At the r2SCAN meta-GGA level, a Zn atom (bonded to 3 O and 1 H; to 4 O without the defect; 1.83 Å from the defect) at an O vacancy holding two H (charge 0; as two H on metals; the missing O was bonded to 2 Ga and 2 Zn; nearest metals Ga at 1.9 Å, Zn at 2.3 Å, Zn at 2.7 Å, Zn at 3.0 Å and Ga at 3.0 Å) in a-GaZnO (Ga:Zn = 1:1) (remark: not checked against measurements; a learned potential made the glass; with the core hole its sign may differ) shows an initial-state Zn 1s core-level shift (CLS) from the mean Zn binding energy in the defect-free film of 0.53 eV and a ΔEB(Zn 1s, initial state) with respect to the same site in the defect-free cell of 0.15 eV.
At the HSE06 on r²SCAN geometries level, an O atom (bonded to 1 In, 1 Ga and 2 Zn at 1.88 to 2.37 Å) in low-density non-crystalline InGaZnO₄ (mass density 5.53 g/cm³) (pristine, quenched model 3) (remark: such values missed their lab check; a learned potential made the glass; the sign means little, as η is near 1) shows a C_Q (e²qQ/h) of ¹⁷O of -4.04 MHz.